{"formula": "HfO2 with a vacant 4-coordinated lattice site at Δμ(O) = −4.5 eV", "xc": "r2SCAN (Freysoldt)", "remark": "Fermi level 2 eV below the conduction edge", "E^f [eV]": 1.90}